Calculated properties

Calculations on Li6AsP (P-6m2) with PBEsol yield an energy of formation of -0.71 eV/atom.
With PBEsol+D3(BJ), we obtain for Sr<sub>2</sub>CdAsSb (Cmc2<sub>1</sub>) (remark: doubtful: it includes the strain energy of another functional's geometry) an energy of formation of -0.97 eV/atom.